Calculated properties

crystal	space group	case	theory	result
Mo2S3Se	P-3m1	+4.5% shear strain between [1-100] and [11-20]	GFN1-xTB (tight binding)	harmonic mean of the directional hole effective masses 1.090 mₑ; E_strained − E_unstrained 6.028 meV atom⁻¹; τ_shear 2.321 GPa
Ag2In	#38	-	vdW-DF	average volume per atom 21.7 Å^3/atom
ReS2Se2V	-	free-standing 2D crystal, in-plane uniaxial ε = -1%, ⊥ shortest lattice translation	DFT-PBE	E_strained − E_unstrained 1.089 meV atom⁻¹; uniaxial membrane stress (negative in compression) -1.117 N/m
ordered Sc0.5Ga0.5N	#156	-	PET-OMAD-S (machine-learned potential)	average volume per atom 12.8 Å^3/atom